Compound; Space group; Case; Method; Result; observed
monoclinic BFeSe₃; C2/m; -; r2SCAN+rVV10; calculated band gap Eg 0.1 eV; -
VMn7C; P4/mmm; (110) surface; r2SCAN; work function φ 4.4 eV; -
tetragonal Ba₂O₄V; I4/mmm; -; constrained RPA (on r2SCAN's bands without spin); "JH (cRPA, frontier d bands) 0.40 eV; ion-to-ion electron-transfer cost over the orbitals' spread due to hopping 1.88; correlation strength U/W of the frontier d bands from constrained RPA 1.67; U_cRPA (frontier d bands) 3.5 eV"; -
CaFe2O4; P21; -; HSE06; calculated band gap Eg 4.6 eV; CaFe2O4 (Pnma): band gap = 1.9 eV (p-type)
monoclinic BaCuInRaS₄; P2₁/c; non-spin-polarized; r2SCAN; E_f -1.5 eV atom⁻¹; -
PrH3; Pmmn; -; r2SCAN; "density ρ 5.65 g/cm^3; decomposition energy ΔEd (compound minus competing phases) 30 meV/atom"; PrH3 (fcc, Fm-3m): density = 5.81 g/cm³
CaBi2ZrS6; C2; -; r2SCAN; E_f -1.2 eV atom⁻¹; -
monoclinic N₃PZn₂; Cc; -; r2SCAN; magnetic moment per atom 0.0 μ_B/atom; -
monoclinic As₃Mn₃Mo; Cm; -; r2SCAN+rVV10; V/N 17 A^3/atom; -
monoclinic AlFeGa₂N₄; P2₁; -; r2SCAN; "highest magnetic moment on any atom 3.50 Bohr magnetons; spontaneous magnetization 0.00 T; energy change from FM to the most stable non-FM ordering -247.4 meV per magnetic atom"; -
triclinic O₄TiTl₄; P1̄; -; r2SCAN; calculated band gap Eg 1.9 eV; -
tetragonal LiN₄Ti₂V; I4̄m2; double counting: fixed, bands: pbesol, kelvin: 600; PBEsol+DMFT at 600 K with a fixed double counting; magnetic-ion share of the DMFT DOS at the gap edge where that share is smaller (0 if gapless or if a wide band sets the gap) 0.00 %; -
orthorhombic COsRe₄; Pmm2; -; r2SCAN, quasi-harmonic to first order; "r2SCAN-calculated average linear thermal expansivity at room temperature 4.7 ppm/K; r²SCAN mean coefficient of linear thermal expansion (CLTE) between 300 and 1000 K 5.1 ppm/K; average Grüneisen parameter at room temperature (r2SCAN) 2.01; αV BT (300 K, r²SCAN) 5.65 MPa/K"; -
monoclinic FeLa₂MoO₆; P2₁/c; (112̄) facet; r2SCAN; work function φ 3.3 eV; -
monoclinic AgFe₂NaS₄; Pc; -; HSE06; calculated band gap Eg 2.1 eV; -
orthorhombic Mg₂O₃Zn; Cmc2₁; -; HSE06; calculated band gap Eg 4.3 eV; -
tetragonal Al₂MnSn; P4₂/mnm; -; r2SCAN; "highest magnetic moment on any atom 2.29 Bohr magnetons; spontaneous magnetization 0.00 T; magnitude of the spin polarization at the Fermi level 0.00 %; energy change from FM to the most stable non-FM ordering -71 meV per magnetic atom"; -
monoclinic Rh₂Se₄Sr; P2/c; -; r2SCAN; "density ρ 6.40 g/cm^3; decomposition energy ΔEd (compound minus competing phases) 43 meV/atom; E_coh 4.26 eV atom⁻¹; DOS at EF 0.03 per eV per atom"; -
orthorhombic BOTi₃; Pnma; (201) facet; PBEsol; surface energy per unit area 2.5 J/m2; -
Sr8V6O19; C2; -; r2SCAN+U; E_f -2.9 eV atom⁻¹; -
monoclinic Ca₂O₆ReTi; P2₁/c; -; HSE06; "highest magnetic moment on any atom 1.37 Bohr magnetons; spontaneous magnetization 0.00 T; energy change from FM to the most stable non-FM ordering -64 meV per magnetic atom"; -
Mn2CuAl3; P4/mmm; -; r2SCAN; bulk modulus B 111 GPa; -
monazite-type calcium selenate; -; -; r2SCAN; "density ρ 3.87 g/cm^3; decomposition energy ΔEd (compound minus competing phases) 8 meV/atom; E_coh 4.47 eV atom⁻¹"; CaSeO4 (tetragonal, I41/a): density = 3.93 g/cm³
ThTi2Fe9; R-3m; -; r2SCAN; calculated band gap Eg 0.0 eV; -